Simulation summary

rev-vdW-DF2//r2SCAN+rVV10 run on hydroxylated, reconstructed SrO-terminated (001) surface of tetragonal SrTiO3, with OH bridging two Sr and lattice OH, after replacing 1.7 OH per nm² by F, removal of one surface atom as SrF2(g), surface area of 1.21 nm² per cell (remark: not checked against measurements; an upper bound) finished: removal energy (at the easiest site found, with any ligands taken from the surface) = 4.35 eV
r2SCAN+rVV10 run on clean Si0.5Ge0.5(100)-p(2×2) with asymmetric dimers after uptake of 1.6 O/nm², removal of one surface atom as SiO(g), surface area of 1.23 nm² per cell (remark: not checked against measurements; a rebuilt layer, which a real surface needn't reach; an upper bound; one random arrangement of the alloy) finished: removal energy (at the easiest site found, with any ligands taken from the surface) = 4.50 eV